MnPt4Fe2Co3 in P2/m by LDA (remark: doubtful: it includes the strain energy of another functional's geometry) -> E_mix (ref. MnPt4Co5 and MnPt4Fe5, both P4/m) 4.316 meV atom⁻¹